First-principles data

With rev-vdW-DF2, we obtain for LaSnSe (P4/nmm) a formation energy of -1.40 eV per atom.

Calculations on Au3AgRb3 (Cmcm, #63) with r2SCAN+rVV10 yield a volume of 30.8 Å³ per atom.